Calculated properties

Q: What does r²SCAN give for an O atom (bonded to 2 In and 1 Ga; 3.33 Å from the defect) at an O vacancy holding two H (charge +2; as one H on metal and a hydroxyl; the missing O was bonded to 2 In and 2 Ga; nearest metals Ga at 1.8 Å, In at 2.0 Å, Ga at 2.4 Å, In at 2.6 Å and In at 3.7 Å) in a-InGaZnO4 model prepared by cooling at 270 K/ps (remark: not checked against measurements; a learned potential made the glass; without the cell's charged background, about 0.2 eV higher per unit of positive charge; with the core hole its sign may differ)?
A: The initial-state chemical shift of the O 1s binding energy from its mean in the defect-free film is 0.60 eV and the O 1s BE shift (initial state only, same atom, defective minus pristine) is 0.14 eV.